Calculated properties

HSE06@PBE run on SnS, sheet finished: ionization energy = 4.73 eV
r2SCAN meta-GGA run on MoSTe, two-dimensional crystal, uniaxial ε = -1% along the shortest lattice translation (remark: doubtful) finished: ionization energy = 6.05 eV
DFT (PBE) run on BiIn2SbTe6, two-dimensional crystal, uniaxial ε = -2% along the shortest lattice translation (remark: doubtful) finished: ionization energy = 5.14 eV
r2SCAN meta-GGA run on HfSeTe, two-dimensional crystal finished: ionization energy = 5.01 eV
DFT (PBEsol) run on Bi2S2Sb2Se3Te, two-dimensional crystal (remark: doubtful) finished: ionization energy = 5.68 eV
DFT-LDA run on BiSbSe3, two-dimensional crystal, uniaxial ε = -1% along the shortest lattice translation (remark: doubtful) finished: ionization energy = 5.90 eV
DFT-LDA run on AsClTe, two-dimensional crystal finished: ionization energy = 5.75 eV
HSEsol run on S2Ti, two-dimensional crystal finished: ionization energy = 6.03 eV
DFT (PBEsol) run on BiSbSe2Te, two-dimensional crystal, isotropic in-plane strain of +1.5% finished: ionization energy = 5.70 eV
PBEsol+U run on O5V2, two-dimensional crystal, isotropic in-plane strain of -0.75% finished: ionization energy = 8.81 eV
HSE06 hybrid DFT run on W2MoS4Se2, sheet (remark: doubtful) finished: ionization energy = 6.23 eV
HSE06@PBE run on SnS2, sheet, +1.6% uniaxial strain along a shortest lattice vector, other dimensions held finished: ionization energy = 7.41 eV